Calculated properties

RPA@PBEsol//r2SCAN+rVV10 gives the reaction O(surface) + 2 HF(g) → 2 F(surface) + H2O(g) on fluorinated m-ZrO2(001) [7.5 bridging F nm⁻², 1.9 O nm⁻² → 2 F each] (1.07 nm^2 surface supercell) (remark: not checked against measurements; a rebuilt layer, which a real surface needn't reach) a mean differential reaction energy over the range from zero to this coverage of -1.54 eV.

r2SCAN+rVV10 predicts that a C atom (in a molecule with no bond to the surface; bonded to 3 H and Hf) of intact adsorbed Hf(MeCp)2Me(OMe) on SiO2(101) (α-cristobalite, OSiMe3: 2.4 nm⁻², OH: 2.4 nm⁻²) (coverage 0.61 × 10¹⁴ cm⁻²) (remark: one of several forms of this termination) has a minimum C–H bond length of 1.09 Å, a C-H bond length (max) of 1.10 Å, a bonded C–Hf distance of 2.26 Å and a height above the topmost non-hydrogen atom of the adsorbate-free surface of 2.9 Å.

RPBE//rev-vdW-DF2 predicts that the reaction Ru(CH3)Cp(CO)2* → Ru(CH3)(CO)2* + (Cp)* on Ru(0001) precovered with 10.1 H per nm² (1.59 nm² cell) (remark: the search may have missed a lower arrangement of the layer; DFT didn't follow the whole path; the clean surface's value is doubtful; it binds differently on the clean surface) has an E_TS(covered) − E_TS(clean), both relative to the gas phase of 0.59 eV.

PW6B95-D3(BJ)//ωB97X-D3(BJ) gives the reactant complex of the gas-phase abstraction Mo((CH3)3CN)2Cl2 + H → Mo(CH3C(CH2)(CH3)N)((CH3)3CN)Cl2 + H2 (S = 1/2) (remark: not checked against measurements) a relative enthalpy ΔH at 298 K (isolated reactants taken as zero) of -1.9 kJ mol⁻¹.

TASK on r2SCAN geometries predicts that bulk InAs (F-43m) in which 3.12% of the indium sites are occupied by gallium (impurity density 5.6×10²⁰ cm⁻³) (neutral dopants in a periodic supercell, lattice constants fixed at the undoped r2SCAN+rVV10 values, without SOC) (remark: not checked against measurements) has a free carriers per dopant in the host bands of 0.00.

r2SCAN+rVV10 predicts that the reaction N-H* + SnMe4 → N-SnMe3* + CH4 (first ligand exchange) on β-Si3N4(0001) surface with 6.0 NH2/nm² and 6.0 NH/nm² (slab area 1.50 nm² per cell) (remark: this method missed its lab check on barriers) has a transition-state energy above the adsorbed reactants of 1.84 eV, a saddle-point energy relative to the reactant asymptote of 1.34 eV, a backward activation energy from the adsorbed product complex of 2.17 eV and an overall barrier for reaction and desorption, taken as the largest uphill energy difference from any earlier to any later state of 1.84 eV.

r2SCAN+rVV10 predicts that HBr adsorbed on H-terminated Ge(111), with one H on each top Ge atom (coverage 0.80 × 10¹⁴ cm⁻², molecular state) has a minimum nonbonded H(ads)···H(surf) distance of 1.76 Å and a largest change in Br–H bond distance upon adsorption of 0.014 Å.

r2SCAN+rVV10 gives one sulfur atom on free-standing single-layer hexagonal BN containing a single boron vacancy (at the penetration transition state) a net magnetic moment of 1 μ_B.

DFT-HSE06 gives H_O in a-GaZnO (Ga:Zn = 5:1) (E_F − E_CBM = 0, vs. ½O2 and ½H2) (remark: a learned potential made the glass; not checked against measurements; at some sites another trap is over 1 eV lower) a standard deviation of the defect formation energy across sites (q = -1) of 0.42 eV.

DFT-HSE06 gives the V_{O}–Si_{La} complex in hexagonal lanthanum oxide (charge 0, spin 1/2, on the O site with 4 La at a mean 2.39 Å, about Cs symmetry, nucleus: O with 4 La at 2.36 to 2.41 Å, 4.66 Å from the atom with the most spin) (remark: this charge is never the stable one) an oxygen-17 hyperfine interaction tensor eigenvalue closest to zero of -0.16 MHz, an intermediate-magnitude principal value of the ¹⁷O hyperfine tensor of -0.17 MHz, a principal component of A(¹⁷O) with the largest absolute value of -5.17 MHz and a core-polarization contribution to the ¹⁷O isotropic hyperfine coupling constant of 1.20 MHz.

DFT-HSE06 predicts that the V_{N}–Ca_{Al} complex in aluminum nitride (charge +1, spin 1/2, about Cs symmetry, nucleus: Al with 3 N at 1.82 to 1.84 Å, 3.75 Å from the atom with the most spin) has an aluminum-27 nuclear quadrupole coupling eQV_zz/h of 25.7 MHz, an EFG asymmetry (V_xx − V_yy)/V_zz of 0.05, a Voronoi atomic spin population ρ of 0.061 electrons, a l = 0 projected spin population in the atom's PAW sphere of -0.001 electrons, a N_p↑ − N_p↓ in the atom's PAW sphere of 0.003 electrons and an integrated d spin density inside the atomic PAW sphere of 0.003 electrons.

DFT-r2SCAN gives a Ga atom (bonded to 4 O; 2.42 Å from the defect) at an O vacancy with one H 2.7 Å away (charge -1; as H on metal; the missing O was bonded to 2 In and 2 Zn; the metals nearest to the vacant site are In at 1.7 Å, Zn at 1.9 Å, In at 2.0 Å, Zn at 2.7 Å and Ga at 3.6 Å) in amorphous phase of In-Ga-Zn-O with 5:1:6 cation stoichiometry (remark: not checked against measurements; a learned potential made the glass; it may ionize in a larger cell; metals trap two of the electrons, and in HSE06 such forms are almost never as stable as charge +1; without the cell's charged background, about 0.2 eV higher per unit of positive charge; with the core hole its sign may differ) an initial-state Ga 1s core-level shift (CLS) from the mean Ga binding energy in the defect-free film of 0.35 eV and an initial-state ΔBE(Ga 1s) vs. the same atom without the defect of -0.05 eV.

DFT-r2SCAN gives Rh on Hf's site in HfZrO4 (Pc) (net spin 1 μB at charge -2 and 0 μB at charge -3, in a metastable form at charge -2) (remark: such energies were too low in their lab check) an E_em for electron capture at q = -2 (vertical, if radiative) of 0.54 eV and a vertical photoionisation energy for electron release from charge state -3 of 2.77 eV.

DD-PBE0 on HSE06 geometries gives the F_{i}–Ga_{In} complex in bixbyite indium oxide (charge 0, spin 1/2, on the In site with 6 O at a mean 2.18 Å, about C1 symmetry, nucleus: O with 1 Ga at 2.12 Å and 3 In at 2.16 to 2.21 Å, 2.49 Å from the atom with the most spin) a ¹⁷O A_iso of -23.5 MHz, an A_dip(¹⁷O) (A∥ = A_iso + 2A_dip) of -17.9 MHz, an e²qQ/h for ¹⁷O of -0.86 MHz and a Voronoi atomic spin population ρ of 0.103 electrons.

harmonic transition-state theory on r2SCAN+rVV10//rev-vdW-DF2 predicts that the step H2O* + F* → HF* + OH* on Ir(211) with a preadsorbed F coverage of 12.8 nm⁻² (cell cross-section 1.09 nm^2) (remark: the same calculation in rev-vdW-DF2 missed its lab check on clean surfaces' barriers; the layer rearranges into a higher form than its reference, and a lower one may exist; an adsorbed state may be short-lived) has a log₁₀(k_−1/s⁻¹), reverse step, per site with θ = 1 for each reacting adsorbate, T = 300 °C of 8.9.

r2SCAN+rVV10//rev-vdW-DF2 gives the reaction CH3CH(CH3)OH* → CH3CH(CH3)O* + H* on Mo(110) precovered with 2.7 CH2CHCH2 per nm² (1.12 nm² cell) (remark: the same calculation in rev-vdW-DF2 missed its lab check on clean surfaces' barriers; the barrier may be too high, as the path starts above the reactants' lowest state) an activation energy from the adsorbed reactant of 0.53 eV and an E_TS(covered) − E_TS(clean), both relative to the gas phase of 0.60 eV.